ordered Mg0.8Zn0.2S0.4Se0.6 in Imm2, ε_biax = -0.75% in the (001) plane
functional: r²SCAN
lowest optical-branch frequency at the BZ center (negative for an imaginary mode): 50.72 cm-1
mean high-frequency relative permittivity: 4.391
mean long-wavelength refractive index: 2.095